1. Si₄O₅N₂/Si(001) interface, N atom (bonded to 3 Si at 1.75 to 1.88 Å; 2.9 Å from the defect's centre; 2.0 Å into the amorphous Si4O5N2 from the interface) at an N vacancy (charge 0; spin moment 1 μB; 1.6 Å into the amorphous Si4O5N2 from the interface) in a stack: PBEsol ΔSCF on HSE06 geometries (remark: atoms' shifts narrowly missed their lab check; one small model of the interface; the carrier is trapped on other atoms nearby) initial-state term of the N 1s XPS chemical shift, measured from the mean peak position within the amorphous Si₄O₅N₂ layer of the model without the defect 0.76 eV, core-hole relaxation contribution to the N 1s chemical shift vs. the defect-free a-Si₄O₅N₂ interior average -0.73 eV
2. a-In–Ga–Zn–O with cation ratio In:Ga:Zn = 1:2:1, O atom (bonded to 2 In, 1 Ga and 1 Zn at 1.89 to 2.27 Å), defect-free quenched configuration #6: HSE06 on r2SCAN geometries (remark: such values missed their lab check; a learned potential made the glass) ¹⁷O quadrupolar coupling constant C_Q 1.62 MHz
3. H-terminated Ge(001)-(2×1), reaction Si3H8(g) + H* → SiH3* + Si2H6(g) (exchange with a surface group; the two bonds swap partners) at a surface Sn atom next to Ge, lateral cell area of 2.56 nm²: transition-state theory on HSE06-D3(BJ)//r2SCAN+rVV10 (remark: not checked against measurements) log10 r (r in s⁻¹ per free site), from the gas phase at 1 Torr and 300 °C -10.1, log10 r (r in s⁻¹ per free site), from the gas phase at 1 Torr and 400 °C -8.4, log10 r (r in s⁻¹ per free site), from the gas phase at 1 Torr and 500 °C -7.1, log10 of the surface reaction rate constant in s⁻¹, starting from the adsorbed state, at 300 °C -3.5, log10 of the surface reaction rate constant in s⁻¹, starting from the adsorbed state, at 400 °C -1.0, log10 of the surface reaction rate constant in s⁻¹, starting from the adsorbed state, at 500 °C 0.8
4. deprotonation of [Au(C₅H₇O₂)(H₂O)] to [Au(C₅H₇O₂)(OH)]⁻ and H⁺ in aqueous solution, ligand, in any protonation state: acetylacetonate: ωB97M-V/SMD//B3LYP-D4 with 12 explicit outer waters (remark: this method missed its lab check; the method's mean absolute error on like measurements is 1.6 log units) pKa (25 °C) 8.0, ΔG° of reaction at 25 °C 45.6 kJ/mol
5. substitutional indium (In_Hf) near the interface in an amorphous HfO₂-on-InGaZnO₄ stack, both layers amorphous, within a-HfO₂, 1.5 Å beyond interface 1, first shell of 6 O: HISS (remark: one site in one model; includes a wider rearrangement of the stack; involves a charge at which the stack's own anions bond to each other; not converged with the cell's size; the same calculation in HSE06 missed its lab check) ε(+1/-1) − E_VBM, a-InGaZnO₄ 2.28 eV
6. GeH₂(GeH₃)-GeH₃ (Ge cluster model), second transition state of Ge-Ge bond cleavage by HF₂⁻ in aqueous solution, no further explicit waters, etchant at 1 mol/L, direct path with no adduct; at this point: H transfer: B3LYP-D4/C-PCM Ge(central)–Ge(leaving) bond length 3.845 Å, imaginary frequency magnitude 1077 cm⁻¹
7. β-Si3N4 (P63/m), Ce on Si's site: DFT-r2SCAN Ce displacement from the ideal lattice site, charge state -2 2.31 Å
8. W (Pm-3n), Ni migration by the vacancy mechanism, on W's site, paired with a vacancy of W: RPBE on r2SCAN geometries (remark: not checked against measurements) migration barrier within the (001) plane 2.83 eV, upper limit on the migration energy for diffusion in all three dimensions 2.85 eV, maximum saddle-point energy of the dopant-moving jumps, with the lowest dopant–vacancy pair as zero 2.65 eV, vacancy–solute binding energy, positive for attraction 0.15 eV
9. ruthenium at the coincidence-lattice interface of iridium (111) with the (0001) face of β-phase Si₃N₄, area per solute 1.60 nm², supercell with 25:3 surface cells, rotation angle 30°, in-plane strains in Si₃N₄ of 3.2% and 3.2%: DFT-PBEsol (remark: not checked against measurements; an idealized interface, with no sites tried inside the Si3N4) solute binding energy at the most stable site relative to a substitutional site in bulk Ir, negative if bound -0.07 eV
10. gaseous Fe(CO)3(NCMe), name: (acetonitrile)tricarbonyliron: binary-encounter-Bethe (BEB) theory on G0W0 levels//ωB97X-D3(BJ) (remark: not checked against measurements) electron-impact ionisation rate coefficient for Maxwellian electrons at kT = 2 eV 1.1e-15 m³/s, electron-impact ionisation rate coefficient for Maxwellian electrons at kT = 3 eV 5.5e-15 m³/s, electron-impact ionisation rate coefficient for Maxwellian electrons at kT = 5 eV 2.8e-14 m³/s, electron-impact ionisation rate coefficient for Maxwellian electrons at kT = 10 eV 1.3e-13 m³/s
11. precursor complex in the gas-phase ligand metathesis of SiH₂(CH₃)₂ with BH₃ giving SiH₃CH₃ and BH₂CH₃, singlet state: ωB97X-D3(BJ) distance between the B and C atoms that become bonded in the reaction 3.18 Å, Mayer bond order of the B–C bond formed in the reaction 0.00
12. interstitial Rh in amorphous Ga₂O₃, charge +1, Fermi level at the gap centre, ⟨lowest-energy site⟩ averaged over the simulation cells: PBEsol on r2SCAN geometries (remark: not checked against measurements; a learned potential made the glass) incorporation energy with respect to bulk Rh 0.84 eV, solution energy with a gas-phase Rh atom as reference -5.83 eV
13. monoclinic ZrO₂ (P2₁/c), complex of substitutional C on the O site and substitutional Ga on the Zr site (C_O–Ga_Zr), charge +2, spin 1/2, on the O site with 3 Zr at a mean 2.09 Å, about C1 symmetry, nucleus: Zr with 6 O at 2.02 to 2.28 Å and 1 C at 2.68 Å, 2.68 Å from the atom with the most spin: r2SCAN on HSE06 geometries ⁹¹Zr quadrupole coupling constant CQ -61.5 MHz, local spin population from Voronoi analysis 0.148 electrons
14. an isolated pair of neutral Lu and Ta atoms, lowest electronic state found, the interaction energy over the bare nuclei's repulsion: scalar-relativistic r2SCAN (remark: not checked against measurements) screening function χ at an internuclear separation of 0.9 Å 0.00517, screening function χ at an internuclear separation of 1 Å 0.00339
15. Ir(CH₂CHCH₂)₃* → Ir(CH₂CHCH₂)₂(CH₂CHCH)* + H* on Ir(211) precovered with 7.7 CO/nm², lateral cell area: 1.82 nm²: RPBE//rev-vdW-DF2 (remark: the reactant is unbound in this method, so this means little) ETS − EIS, with the adsorbed reactant as initial state 0.94 eV
16. reaction Ru(Me-amd)2(CO)* → Ru(Me-amd)(CO)* + Me-amd* on Al/Ru-terminated RuAl(110), Me-amd: N,N'-dimethylacetamidinate: harmonic transition-state theory on rev-vdW-DF2 (remark: this method missed its lab check on barriers) log10 of the rate constant of the forward reaction in s⁻¹ at 200 °C 8.0, log10 of the rate constant of the forward reaction in s⁻¹ at 300 °C 9.1, log10 of the rate constant of the forward reaction in s⁻¹ at 400 °C 9.9, log10 kb (s⁻¹ per site, unit coverages) at 300 °C 5.6
17. amorphous GeSe, reaction Ge-Se + HF → Ge-F + H-Se of one molecule with one Ge-Se bond, at one 2.55 Å bond picked for a low transition state, with the attacked Ge bonded to 2 Se, and the leaving Se to 2 Ge at an angle of 107° to the bond: PBE0-D3(BJ) on r2SCAN+rVV10 geometries (remark: not checked against measurements; a learned potential made the glass) energy of the unreacted molecule adjacent to the bond vs. the isolated molecule and guest-free glass -0.24 eV
18. amorphous In-Ga-Zn oxide (In:Ga:Zn = 5:1:3), O atom (bonded to 2 In, 1 Ga and 1 Zn; 3.11 Å from the defect) at an O vacancy with one H 3.0 Å away (charge -1; as H on metal; the missing O was bonded to 1 Ga and 2 Zn; the metals nearest to the vacant site are Ga at 1.6 Å, Zn at 1.7 Å, Zn at 2.0 Å, Zn at 3.0 Å and Zn at 3.2 Å): DFT-r2SCAN (remark: such values missed their lab check; a learned potential made the glass; it may ionize in a larger cell; metals trap two of the electrons, and in HSE06 such forms are almost never as stable as charge +1) ¹⁷O quadrupolar coupling constant C_Q -1.64 MHz, quadrupolar asymmetry parameter ηQ 0.88
19. aniline adsorbed on Ge(100)-(2×1), with one SH and one H on each dimer, and every SH on the same side of the row, molecular adsorption, coverage 0.78 nm⁻²: RPBE-D3//r2SCAN+rVV10 (remark: not checked against measurements) Ead (negative values indicate attraction to the surface) -0.63 eV
20. the gas-phase ligand exchange SiH3OCH3 + AlH3 → SiH4 + AlH2(CH3O): r2SCAN-D4//ωB97X-D3(BJ) (remark: not checked against measurements) enthalpic barrier at 298 K from infinitely separated reactants along the singlet reaction path -56.7 kJ/mol
21. amorphous-phase As₂Se₃, reaction As-Se + HF → As-F + H-Se of one molecule with one As-Se bond, final state, r(As–Se) = 2.43 Å before reaction, one bond chosen for a low product energy, attacked AsSe_3, leaving SeAs_2, angle to the bond 88°: r2SCAN+rVV10 (remark: a learned potential made the glass) net Bader charge of the arsenic atom under attack 1.02 e, partial charge (Bader) on the leaving Se -0.13 e, Bader effective charge of the F atom originating from the molecule -0.71 e, atoms-in-molecules (AIM) net charge of the transferred hydrogen 0.01 e
22. aminated monoclinic HfO2(001), with 3.8 bridging NH2 and 3.8 bridging OH per nm², then modified (added HCl: 0.9 per nm²), recoil ejection of Cl from the surface, 6.103 eV Cl recoil perpendicular to and away from the surface, site 0.25 Å below the outermost atom, 1 Cl–Hf surface bond, cell area 1.06 nm², 0 K, one run: r2SCAN molecular dynamics m(Cl) within the atomic spheres at t = 8.8 fs 0.00 μ_B, m(Cl) within the atomic spheres at t = 19.3 fs 0.00 μ_B, m(Cl) within the atomic spheres at t = 28.3 fs 0.00 μ_B, m(Cl) within the atomic spheres at t = 38.8 fs 0.00 μ_B, m(Cl) within the atomic spheres at t = 50.8 fs 0.00 μ_B
23. Ru(0001)/w-Al₀.₈₆B₀.₁₄N(0001)/Ru(0001) junction in short circuit, film thickness 8 cation layers, ordered zigzag chains of the minor cation, hcp Ru constrained to the film's in-plane lattice, one domain: RPBE on r2SCAN+rVV10 geometries (remark: not checked against measurements; an interface reacted) E⊥ in the film (normal to the film plane, negative if opposing P) 3.7 MV/cm
24. MgO, complex of substitutional B on the Mg site and substitutional Ga on the Mg site (B_Mg–Ga_Mg), charge +2, Cs symmetry, local vibrational mode: the highest of 4: PBEsol at r2SCAN's lattice (remark: its lab check passed, but had no case like this) harmonic vibrational frequency 1139 cm⁻¹